Calculated properties

MoLiP2O8 [P21/c, no. 14]; WC; max. atomic spin moment ms: 0.799 μB
Sn3MnHf5 [P63/mcm, no. 193]; GGA-PBE; max. atomic spin moment ms: 0.150 μB